Calculated properties

[r2SCAN] melt-quenched amorphous Hf0.7Al0.3OxNy (N/(N+O) = 0.5) (remark: a learned potential made the glass): static dielectric constant = 21.4